| compound | symmetry | theory | ωln [meV] | defect-free London length λL [nm] | superconducting coherence length in the clean limit [nm] | superconducting gap variation over the Fermi surface [%] | product λ⟨ω²⟩ of EPC constant and mean square phonon frequency [meV²] |
|---|---|---|---|---|---|---|---|
| Ge4Nb5 | Pnma, No. 62 | PBEsol | 14.8 | 95 | 42 | 15 | 236 |